Computed values

compound	symmetry	system	method	remark	result
ordered Sn0.5Ge0.5O2	Cmmm, No. 65	Fe(Ge) center, 1 out of 8	PBEsol	-	total spin magnetic moment of the cell 2 μ_B; largest atomic spin magnetic moment 1.597 μ_B
Ag2Br6NaSb	R3, No. 146	neutral Cu(i) center, 30-site supercell	r²SCAN	-	total spin magnetic moment of the cell 1 μ_B; largest atomic spin magnetic moment 0.426 μ_B
S8Sn3Ti	P3m1, No. 156	N(S) center (site 6 of 8), 1 out of 24	rVV10	-	total spin magnetic moment of the cell 1 μ_B; largest atomic spin magnetic moment 0.629 μ_B
LiNbO3-type MgO3Ti	R3c, No. 161	Bi(Ti) center, 1 out of 8	r²SCAN	-	total spin magnetic moment of the cell 0.999 μ_B; largest atomic spin magnetic moment 0.165 μ_B
BiIn2LaSe4	P2/m, No. 10	As(Se) center (next to 2 Bi, 3 In and 1 La), 1 out of 16	PBEsol	doubtful	total spin magnetic moment of the cell 0.325 μ_B; largest atomic spin magnetic moment 0.077 μ_B
tetragonal SiS2	I-42d	Re substituting for Si, 1 in 8	LDA	-	total spin magnetic moment of the cell 1 μ_B; largest atomic spin magnetic moment 0.562 μ_B
K2Te3	Pnma	Bi substituting for Te (6-fold site), 1 in 24	PBEsol+SOC	-	total spin magnetic moment of the cell 0.960 μ_B; largest atomic spin magnetic moment 0.220 μ_B; largest orbital moment magnitude on any atom 0.031 μ_B
Fr2MnCl4	I4/mmm	Te substituting for Cl (next to 1 Mn), 1 in 16	r²SCAN	-	total spin magnetic moment of the cell 1 μ_B; largest atomic spin magnetic moment 4.528 μ_B